First-principles data

Crystal & Space group & Case & Method & Remark & Lowest eigenvalue of the saddle-point elastic dipole tensor relative to the orientation-averaged ground state (positive for lattice expansion) [eV] & ΔP$_2$ (ΔP$_1$ ≤ ΔP$_2$ ≤ ΔP$_3$), principal values of the saddle-point elastic dipole minus the orientation-averaged ground-state dipole, positive = expansive [eV] & Largest principal value of the saddle-point elastic dipole tensor relative to the orientationally averaged ground-state dipole tensor (positive for lattice expansion) [eV] \\
\hline
4H-SiC & P63mc & Li migration by the interstitial mechanism, path: the lowest for long-range travel within one plane, charge +1 & r2SCAN & a rival form or path lies close; not checked against measurements & -3.1 & 4.5 & 5.4 \\